Calculated properties

| Formula | Case | Theory | Remark | Tilt of the tails from the surface normal [degrees] |
|---|---|---|---|---|
| clean platinum (111) surface | ordered monolayer of the sulfonic acid C8H18O3S (R-SO3H → RSO3* + ½ H2, R = octyl), coverage 3.75 molecules nm⁻², 1 per surface cell | rev-vdW-DF2 | this kind of calculation missed its lab check; such tilts were far too large | 45 |
| clean RuO2(110) surface | ordered monolayer of the phosphonic acid C6H7O3P (R-PO(OH)2 → RPO3H* + H*, R = phenyl, H* on a surface anion), coverage 2.55 molecules nm⁻², 1 per surface cell | rev-vdW-DF2 | this kind of calculation missed its lab check; r2SCAN+rVV10's magnetism here may be an artefact; such tilts were far too large; without spin, though the layer may be magnetic | 37 |